Computed values

formula; system; method; remark; defect transition level (+1/0) above E_V of GaN [eV]
V_O–H pair near the Al2O3/GaN(0001) heterointerface; 1.1 Å deep in a-Al2O3 on Ga-face GaN (0001), interface 1; HSE; "one site in one model; one charge is only metastable; includes a wider rearrangement of the stack; this method missed its lab check"; 3.80